DFT results

| formula | space group | case | functional | calculated band gap [eV] |
|---|---|---|---|---|
| ZrSiN2O | Cc | (010) surface, 5.7 Å film | HSE06 | 3.68 |